First-principles data

According to DFT (PBEsol), SrCd4 (I4/mmm) (on the lattice of SrIn4) (remark: without LO-TO splitting) has a highest phonon wavenumber at q = 0 (without LO–TO splitting) of 128 cm-1. At the MACE-MPA-0 (machine-learned potential) level, zinc diphosphide (ZnP2) (P63/mmc) (same cell size and shape as HgP2) (remark: doubtful: it relaxed to a cell whose proportions differ from the given one's by over 8%; without LO-TO splitting) shows a highest phonon wavenumber at q = 0 (without LO–TO splitting) of 406 cm-1. At the r2SCAN meta-GGA level, Mg3ZnSi2O8 (Cm) (ε_[001] = +2%, uniaxial) (remark: without LO-TO splitting) shows a highest phonon wavenumber at q = 0 (without LO–TO splitting) of 856 cm-1. At the PET-MAD-S 1.6 (machine-learned potential) level, La3SbBiAs (C2/c) (pressurized to 2 GPa) (remark: without LO-TO splitting) shows a highest phonon wavenumber at q = 0 (without LO–TO splitting) of 147 cm-1.